- O vacancy with added NH near the interface of SiO2 on relaxed Si0.25Ge0.75(001), at a depth of 0.0 Å in amorphous SiO$_2$ from interface 1: hybrid DFT (HSE06) (remark: one site in one model; one charge is only metastable; the passivant doesn't stay bonded at the defect; its rebonding leaves an atom further out short of a bond; this method missed its lab check) transition level above valence band of Si0.25Ge0.75 (0/-1) 2.94 eV, transition level above valence band of Si0.25Ge0.75 (0/-2) 1.69 eV